Formula & System & Functional & Remark & Result \\
\hline
an isolated pair of neutral P and Fe atoms & lowest electronic state found, head-on collision, by centre-of-mass energy & scalar-relativistic PBE0 & not checked against measurements & distance of closest approach (at 1000 eV) 0.4596 Å; distance of closest approach (at 3000 eV) 0.3046 Å \\
single gas-phase pair of neutral Zr and Nb atoms & head-on impact, CM-frame energies, lowest electronic state obtained & scalar-relativistic CCSD(T) & not checked against measurements & distance of closest approach (at 1 eV) 1.708 Å; distance of closest approach (at 3 eV) 1.656 Å; distance of closest approach (at 10 eV) 1.537 Å; distance of closest approach (at 30 eV) 1.368 Å; distance of closest approach (at 100 eV) 1.135 Å; distance of closest approach (at 300 eV) 0.907 Å \\
single gas-phase pair of neutral Ar and Hf atoms & head-on impact, CM-frame energies, lowest electronic state obtained & scalar-relativistic LDA & not checked against measurements & distance of closest approach (at 300 eV) 0.827 Å; distance of closest approach (at 1000 eV) 0.590 Å; distance of closest approach (at 3000 eV) 0.420 Å \\
single gas-phase pair of neutral Be and Ta atoms & head-on impact, CM-frame energies, lowest electronic state obtained & scalar-relativistic PBE0 & not checked against measurements & distance of closest approach (at 300 eV) 0.577 Å; distance of closest approach (at 1000 eV) 0.3846 Å; distance of closest approach (at 3000 eV) 0.2461 Å \\
an isolated pair of neutral Ar and Nb atoms & lowest electronic state found, head-on collision, by centre-of-mass energy & scalar-relativistic ωB97M-V & not checked against measurements & distance of closest approach (at 1000 eV) 0.553 Å; distance of closest approach (at 3000 eV) 0.3786 Å \\
single gas-phase pair of neutral Hf and W atoms & head-on impact, CM-frame energies, lowest electronic state obtained & scalar-relativistic LDA & not checked against measurements & distance of closest approach (at 300 eV) 0.967 Å; distance of closest approach (at 1000 eV) 0.749 Å; distance of closest approach (at 3000 eV) 0.573 Å \\
single gas-phase pair of neutral Mn and Ta atoms & head-on impact, CM-frame energies, lowest electronic state obtained & scalar-relativistic MP2 & not checked against measurements; lacks spin-orbit coupling, which matters here; less sure, as one determinant describes the pair poorly & distance of closest approach (at 100 eV) 1.021 Å \\
an isolated pair of neutral Si and Sc atoms & lowest electronic state found, head-on collision, by centre-of-mass energy & scalar-relativistic LDA & not checked against measurements & distance of closest approach (at 1 eV) 1.682 Å; distance of closest approach (at 3 eV) 1.592 Å; distance of closest approach (at 10 eV) 1.400 Å; distance of closest approach (at 30 eV) 1.182 Å; distance of closest approach (at 100 eV) 0.930 Å; distance of closest approach (at 300 eV) 0.664 Å \\
an isolated pair of neutral O and Zr atoms & lowest electronic state found, head-on collision, by centre-of-mass energy & scalar-relativistic ωB97M-V & not checked against measurements & distance of closest approach (at 1 eV) 1.284 Å; distance of closest approach (at 3 eV) 1.252 Å; distance of closest approach (at 10 eV) 1.168 Å; distance of closest approach (at 30 eV) 1.028 Å; distance of closest approach (at 100 eV) 0.834 Å; distance of closest approach (at 300 eV) 0.644 Å \\
single gas-phase pair of neutral He and Fe atoms & head-on impact, CM-frame energies, lowest electronic state obtained & scalar-relativistic ωB97M-V & not checked against measurements & distance of closest approach (at 1 eV) 1.731 Å; distance of closest approach (at 3 eV) 1.298 Å; distance of closest approach (at 10 eV) 0.996 Å; distance of closest approach (at 30 eV) 0.767 Å; distance of closest approach (at 100 eV) 0.533 Å; distance of closest approach (at 300 eV) 0.3633 Å \\
an isolated pair of neutral O and W atoms & lowest electronic state found, head-on collision, by centre-of-mass energy & scalar-relativistic PBE0 & not checked against measurements; lacks spin-orbit coupling, which matters here & distance of closest approach (at 1 eV) 1.300 Å; distance of closest approach (at 3 eV) 1.268 Å; distance of closest approach (at 10 eV) 1.189 Å; distance of closest approach (at 30 eV) 1.058 Å; distance of closest approach (at 100 eV) 0.863 Å \\
single gas-phase pair of neutral Mg and Bi atoms & head-on impact, CM-frame energies, lowest electronic state obtained & scalar-relativistic PBE0 & not checked against measurements; lacks spin-orbit coupling, which matters here & distance of closest approach (at 1 eV) 2.177 Å; distance of closest approach (at 3 eV) 1.975 Å; distance of closest approach (at 10 eV) 1.679 Å; distance of closest approach (at 30 eV) 1.374 Å; distance of closest approach (at 100 eV) 1.064 Å \\
single gas-phase pair of neutral Te atoms & head-on impact, CM-frame energies, lowest electronic state obtained & scalar-relativistic ωB97M-V & not checked against measurements & distance of closest approach (at 1 eV) 2.063 Å; distance of closest approach (at 3 eV) 1.984 Å; distance of closest approach (at 10 eV) 1.816 Å; distance of closest approach (at 30 eV) 1.584 Å; distance of closest approach (at 100 eV) 1.279 Å; distance of closest approach (at 300 eV) 1.013 Å \\
single gas-phase pair of neutral P and Zn atoms & head-on impact, CM-frame energies, lowest electronic state obtained & scalar-relativistic r2SCAN & not checked against measurements & distance of closest approach (at 1 eV) 1.798 Å; distance of closest approach (at 3 eV) 1.647 Å; distance of closest approach (at 10 eV) 1.423 Å; distance of closest approach (at 30 eV) 1.174 Å; distance of closest approach (at 100 eV) 0.898 Å; distance of closest approach (at 300 eV) 0.690 Å \\
single gas-phase pair of neutral O and V atoms & head-on impact, CM-frame energies, lowest electronic state obtained & scalar-relativistic CCSD(T) & not checked against measurements & distance of closest approach (at 1000 eV) 0.3653 Å; distance of closest approach (at 3000 eV) 0.2258 Å \\
single gas-phase pair of neutral I and Os atoms & head-on impact, CM-frame energies, lowest electronic state obtained & scalar-relativistic CCSD(T) & not checked against measurements & distance of closest approach (at 300 eV) 1.019 Å; distance of closest approach (at 1000 eV) 0.761 Å; distance of closest approach (at 3000 eV) 0.561 Å \\
single gas-phase pair of neutral Rh and Tl atoms & head-on impact, CM-frame energies, lowest electronic state obtained & scalar-relativistic Hartree-Fock & not checked against measurements; lacks spin-orbit coupling, which matters here & distance of closest approach (at 1 eV) 2.307 Å; distance of closest approach (at 3 eV) 2.109 Å; distance of closest approach (at 10 eV) 1.833 Å; distance of closest approach (at 30 eV) 1.567 Å; distance of closest approach (at 100 eV) 1.265 Å; distance of closest approach (at 300 eV) 1.001 Å \\
single gas-phase pair of neutral Mg and Au atoms & head-on impact, CM-frame energies, lowest electronic state obtained & scalar-relativistic r2SCAN & not checked against measurements & distance of closest approach (at 1 eV) 1.835 Å; distance of closest approach (at 3 eV) 1.731 Å; distance of closest approach (at 10 eV) 1.536 Å; distance of closest approach (at 30 eV) 1.305 Å; distance of closest approach (at 100 eV) 1.035 Å; distance of closest approach (at 300 eV) 0.789 Å \\
an isolated pair of neutral H and Sr atoms & lowest electronic state found, head-on collision, by centre-of-mass energy & scalar-relativistic r2SCAN & not checked against measurements & distance of closest approach (at 1000 eV) 0.1773 Å; distance of closest approach (at 3000 eV) 0.0933 Å \\
an isolated pair of neutral Be and Re atoms & lowest electronic state found, head-on collision, by centre-of-mass energy & scalar-relativistic LDA & not checked against measurements; lacks spin-orbit coupling, which matters here & distance of closest approach (at 1 eV) 1.553 Å; distance of closest approach (at 3 eV) 1.449 Å; distance of closest approach (at 10 eV) 1.248 Å; distance of closest approach (at 30 eV) 1.027 Å; distance of closest approach (at 100 eV) 0.786 Å \\
single gas-phase pair of neutral Sb and Ta atoms & head-on impact, CM-frame energies, lowest electronic state obtained & scalar-relativistic PBE0 & not checked against measurements & distance of closest approach (at 300 eV) 0.989 Å; distance of closest approach (at 1000 eV) 0.740 Å; distance of closest approach (at 3000 eV) 0.546 Å \\
an isolated pair of neutral N and Mg atoms & lowest electronic state found, head-on collision, by centre-of-mass energy & scalar-relativistic LDA & not checked against measurements & distance of closest approach (at 1 eV) 1.498 Å; distance of closest approach (at 3 eV) 1.396 Å; distance of closest approach (at 10 eV) 1.188 Å; distance of closest approach (at 30 eV) 0.929 Å; distance of closest approach (at 100 eV) 0.654 Å; distance of closest approach (at 300 eV) 0.4623 Å \\
single gas-phase pair of neutral Cr and Tl atoms & head-on impact, CM-frame energies, lowest electronic state obtained & scalar-relativistic PBE0 & not checked against measurements & distance of closest approach (at 300 eV) 0.886 Å; distance of closest approach (at 1000 eV) 0.654 Å; distance of closest approach (at 3000 eV) 0.4705 Å \\
single gas-phase pair of neutral Sc and Hg atoms & head-on impact, CM-frame energies, lowest electronic state obtained & scalar-relativistic ωB97M-V & not checked against measurements & distance of closest approach (at 1000 eV) 0.642 Å; distance of closest approach (at 3000 eV) 0.4548 Å \\
single gas-phase pair of neutral C and Nb atoms & head-on impact, CM-frame energies, lowest electronic state obtained & scalar-relativistic CCSD(T) & not checked against measurements & distance of closest approach (at 1000 eV) 0.399 Å; distance of closest approach (at 3000 eV) 0.2543 Å \\
an isolated pair of neutral I and Bi atoms & lowest electronic state found, head-on collision, by centre-of-mass energy & scalar-relativistic ωB97M-V & not checked against measurements; lacks spin-orbit coupling, which matters here & distance of closest approach (at 1 eV) 2.203 Å; distance of closest approach (at 3 eV) 2.102 Å; distance of closest approach (at 10 eV) 1.903 Å; distance of closest approach (at 30 eV) 1.648 Å; distance of closest approach (at 100 eV) 1.333 Å \\
single gas-phase pair of neutral Sc and As atoms & head-on impact, CM-frame energies, lowest electronic state obtained & scalar-relativistic r2SCAN & not checked against measurements & distance of closest approach (at 1000 eV) 0.533 Å; distance of closest approach (at 3000 eV) 0.368 Å \\
single gas-phase pair of neutral Mg and Br atoms & head-on impact, CM-frame energies, lowest electronic state obtained & scalar-relativistic Hartree-Fock & not checked against measurements & distance of closest approach (at 1 eV) 1.798 Å; distance of closest approach (at 3 eV) 1.704 Å; distance of closest approach (at 10 eV) 1.516 Å; distance of closest approach (at 30 eV) 1.259 Å; distance of closest approach (at 100 eV) 0.935 Å; distance of closest approach (at 1000 eV) 0.4756 Å \\
an isolated pair of neutral La and Ta atoms & lowest electronic state found, head-on collision, by centre-of-mass energy & scalar-relativistic Hartree-Fock & not checked against measurements & distance of closest approach (at 1000 eV) 0.757 Å; distance of closest approach (at 3000 eV) 0.558 Å \\
single gas-phase pair of neutral V and Br atoms & head-on impact, CM-frame energies, lowest electronic state obtained & scalar-relativistic ωB97M-V & not checked against measurements & distance of closest approach (at 1 eV) 1.766 Å; distance of closest approach (at 3 eV) 1.690 Å; distance of closest approach (at 10 eV) 1.526 Å; distance of closest approach (at 30 eV) 1.309 Å; distance of closest approach (at 100 eV) 1.037 Å; distance of closest approach (at 300 eV) 0.796 Å \\
single gas-phase pair of neutral Be and Cl atoms & head-on impact, CM-frame energies, lowest electronic state obtained & scalar-relativistic ωB97M-V & not checked against measurements & distance of closest approach (at 1 eV) 1.317 Å; distance of closest approach (at 3 eV) 1.260 Å; distance of closest approach (at 10 eV) 1.131 Å; distance of closest approach (at 30 eV) 0.942 Å; distance of closest approach (at 100 eV) 0.659 Å; distance of closest approach (at 300 eV) 0.4413 Å \\
an isolated pair of neutral Fe and Bi atoms & lowest electronic state found, head-on collision, by centre-of-mass energy & scalar-relativistic CCSD(T) & not checked against measurements; lacks spin-orbit coupling, which matters here; less sure, as one determinant describes the pair poorly & distance of closest approach (at 30 eV) 1.447 Å \\